Simulation summary

compound  case  method  result
second intermediate in the aqueous cleavage of the Si-O bond of SiF3-OSi(NH2)3 (a cluster model of silicon oxynitride) by F⁻  3 further explicit waters, etchant at 1 mol/L, associative path; at this point: adduct  ωB97M-V/SMD//B3LYP-D4  Si-O Wiberg bond order (bond to the leaving group) 0.58; intrinsic atomic orbital charge on the central Si 1.97 e; intrinsic atomic orbital charge on the leaving O -1.04 e
third intermediate in the aqueous cleavage of the Si-O bond of SiF3-OSiH3 (a cluster model of SiO2) by H3PO4  3 further explicit waters, etchant at 1 mol/L, associative path; at this point: adduct  ωB97M-V/SMD//B3LYP-D4  Si-O Wiberg bond order (bond to the leaving group) 0.42; intrinsic atomic orbital charge on the central Si 1.96 e; intrinsic atomic orbital charge on the leaving O -0.85 e
first transition state in the aqueous cleavage of the Si-O bond of Si(OH)2F-OSi(OH)3 (a cluster model of SiO2) by NH2OH (by its O)  3 further explicit waters, etchant at 1 mol/L, associative path; at this point: Si-O forms  ωB97M-V/SMD//B3LYP-D4  Si-O Wiberg bond order (bond to the leaving group) 0.72; intrinsic atomic orbital charge on the central Si 1.96 e; intrinsic atomic orbital charge on the leaving O -1.02 e; Si-O Wiberg bond order (forming bond) 0.21
Si-O scission intermediate (SiO$_{2}$ model cluster: Si(OSiH$_{3}$)$_{2}$(OCH$_{3}$)-OSiH$_{3}$, etching species: OH⁻, solvent: water)  3 further explicit waters, etchant at 1 mol/L, associative path; at this point: adduct  ωB97M-V/SMD//B3LYP-D4  Si-O Wiberg bond order (bond to the leaving group) 0.55; intrinsic atomic orbital charge on the central Si 1.84 e; intrinsic atomic orbital charge on the leaving O -1.03 e
intermediate (IM) on the aqueous-phase pathway for Si–O bond breaking by HF in the Si(OH)$_{3}$-OSi(OH)F$_{2}$ cluster model of SiO$_{2}$  3 further explicit waters, etchant at 1 mol/L, associative path; at this point: adduct  ωB97M-V/SMD//B3LYP-D4  Si-O Wiberg bond order (bond to the leaving group) 0.53; intrinsic atomic orbital charge on the central Si 1.93 e; intrinsic atomic orbital charge on the leaving O -1.04 e; Si-F Wiberg bond order (new bond) 0.48
first transition state in the aqueous cleavage of the Si-O bond of Si(OSiH3)(OH)2-OSiH3 (a cluster model of SiO2) by two HF  3 further explicit waters, etchant at 1 mol/L, its parts already together, associative path; at this point: Si-F forms and H transfer  ωB97M-V/SMD//B3LYP-D4  Si-O Wiberg bond order (bond to the leaving group) 0.61; intrinsic atomic orbital charge on the central Si 1.90 e; intrinsic atomic orbital charge on the leaving O -1.01 e; Si-F Wiberg bond order (forming bond) 0.24
the fourth transition state in the aqueous cleavage of the Si-O bond of Si(OSiH3)2(OH)-OSiH3 (a cluster model of SiO2) by NH2O⁻  3 further explicit waters, etchant at 1 mol/L, associative path; at this point: Si-O breaks  ωB97M-V/SMD//B3LYP-D4  Si-O Wiberg bond order (bond to the leaving group) 0.16; intrinsic atomic orbital charge on the central Si 1.90 e; intrinsic atomic orbital charge on the leaving O -1.05 e
third intermediate in the aqueous cleavage of the Si-O bond of SiF3-OSi(OH)2F (a cluster model of SiO2) by H3PO4  3 further explicit waters, etchant at 1 mol/L, associative path; at this point: adduct  ωB97M-V/SMD//B3LYP-D4  Si-O Wiberg bond order (bond to the leaving group) 0.38; intrinsic atomic orbital charge on the central Si 1.98 e; intrinsic atomic orbital charge on the leaving O -0.86 e